DFT results

r2SCAN+rVV10 predicts that a Pca2_1 Hf0.5Zr0.5O2 (101) slab in vacuum (5 cation layers) (polar axis along c, alternating Hf and Zr planes, clean surfaces) (remark: not checked against measurements; includes the effect of the field from its faces' net charge; it may have no barrier to the lower form; only metastable) has an excess stress per surface in the direction of the 5.04 Å cell edge (positive values tensile) of -2.66 N/m, an excess in-plane normal force per unit width per face perpendicular to the 5.04 Å cell edge (positive in tension) of 2.40 N/m and a magnitude of the excess shear stress per face along the 5.04 Å cell edge of 0.09 N/m.